Simulation summary

HSE06 at r2SCAN's lattice gives a substitutional gold impurity adjacent to interstitial hydrogen (Au$_{Si}$–H$_{i}$) in diamond cubic Si in Fd$\bar{3}$m, #227 (q = -2, C3v) a defect bond length d_H-Au from a single-k-point calculation in the 64-site supercell of 1.616 Å.